Computed values

Q: What does DFT-r2SCAN give for a randomly substituted solid solution of Sc₀.₂₅Ca₀.₇₅Cu₂Si₂ [I4/mmm]?
A: The mixing enthalpy is 5.4 meV per atom, the ΔH_mix/[x(1 − x)] is 0.143 eV per shared site, the calculated density is 4.77 g/cc and the relative excess volume V^E/V_Vegard is -0.1 %.

Task: estimate the DFT-r2SCAN result for a randomly substituted solid solution of Zr₅Si₂.₂₅Ga₀.₇₅ [P6₃/mcm].
Answer: mixing enthalpy -5.5 meV per atom, ΔH_mix/[x(1 − x)] -0.078 eV per shared site, total spin moment per atom 0.00 Bohr magnetons per atom, calculated density 6.07 g/cc and relative excess volume V^E/V_Vegard -0.1 %

Task: estimate the DFT-r2SCAN result for a randomly substituted solid solution of GaAlO₃ [C2/m].
Answer: mixing enthalpy 5.6 meV per atom, ΔH_mix/[x(1 − x)] 0.056 eV per shared site, calculated density 4.84 g/cc and relative excess volume V^E/V_Vegard 0.0 %

Task: estimate the r²SCAN+rVV10 result for a randomly substituted solid solution of Ca₂.₂₃₈Sr₀.₇₆₂SnO [Pm3̄m].
Answer: mixing enthalpy 16.9 meV per atom, ΔH_mix/[x(1 − x)] 0.149 eV per shared site, calculated density 4.14 g/cc and relative excess volume V^E/V_Vegard 0.4 %

Q: What does DFT-r2SCAN give for a randomly substituted solid solution of Sc₀.₂₅Gd₀.₇₅AlO₃ [Pnma]?
A: The mixing enthalpy is 23.8 meV per atom, the ΔH_mix/[x(1 − x)] is 0.634 eV per shared site, the total spin moment per atom is 0.00 Bohr magnetons per atom, the calculated density is 6.68 g/cc and the relative excess volume V^E/V_Vegard is 0.6 %.

Task: estimate the DFT-r2SCAN result for a randomly substituted solid solution of Sr₀.₃₆₉Ba₀.₆₃₁O [Fm3̄m].
Answer: mixing enthalpy 23.0 meV per atom, ΔH_mix/[x(1 − x)] 0.197 eV per shared site, calculated density 5.67 g/cc and relative excess volume V^E/V_Vegard 0.4 %

Task: estimate the DFT-r2SCAN result for a randomly substituted solid solution of BAs₀.₂₃₈P₀.₇₆₂O₄ [I4̄].
Answer: mixing enthalpy 2.2 meV per atom, ΔH_mix/[x(1 − x)] 0.072 eV per shared site, calculated density 3.00 g/cc and relative excess volume V^E/V_Vegard 0.1 %

Q: What does r²SCAN+U give for a randomly substituted solid solution of CaFe₀.₇₅Ni₀.₂₅Si₂O₆ [C2/c]?
A: The mixing enthalpy is 0.6 meV per atom, the ΔH_mix/[x(1 − x)] is 0.031 eV per shared site, the calculated density is 3.69 g/cc and the relative excess volume V^E/V_Vegard is 0.0 %.

Q: What does r²SCAN+rVV10 give for a random alloy of Sn0.762Mo0.238S2 [P-3m1]?
A: The mixing enthalpy is 35.3 meV per atom, the ΔH_mix/[x(1 − x)] is 0.583 eV per shared site, the total spin moment per atom is 0.03 Bohr magnetons per atom, the calculated density is 4.39 g/cc and the relative excess volume V^E/V_Vegard is 2.6 %.

Task: estimate the r²SCAN+rVV10 result for a randomly substituted solid solution of Ga₀.₇₅₆In₀.₂₄₄As [F4̄3m].
Answer: mixing enthalpy 13.9 meV per atom, ΔH_mix/[x(1 − x)] 0.151 eV per shared site, calculated density 5.43 g/cc and relative excess volume V^E/V_Vegard 0.0 %

Q: What does r²SCAN+U give for a randomly substituted solid solution of Mn₀.₇₅Ni₀.₂₅TiO₃ [R3̄]?
A: The mixing enthalpy is 4.4 meV per atom, the ΔH_mix/[x(1 − x)] is 0.117 eV per shared site, the calculated density is 4.71 g/cc and the relative excess volume V^E/V_Vegard is 0.0 %.

Task: estimate the DFT-r2SCAN result for a randomly substituted solid solution of SrY₁.₅In₀.₅O₄ [Pnma].
Answer: mixing enthalpy 11.6 meV per atom, ΔH_mix/[x(1 − x)] 0.217 eV per shared site, calculated density 5.68 g/cc and relative excess volume V^E/V_Vegard 0.1 %